amorphous SiO2 surface with an OH density of 4.1 nm⁻², reaction O-H* + MoO2Cl2 → O-MoO2Cl* + HCl at a full inhibitor layer of 1,3-dimethylimidazol-2-ylidene (bound by IMe + H* → C5H9N2*; 0.7 per nm²), 1.45 nm² supercell / ωB97M-V//r2SCAN+rVV10 (remark: not checked against measurements; one patch of a glass that a learned potential made; the slab has a lower form) / ΔE‡ relative to the separated reactants -0.18 eV / activation energy from the adsorbed state 1.34 eV / ΔE, separated reactants → adsorbed products -0.36 eV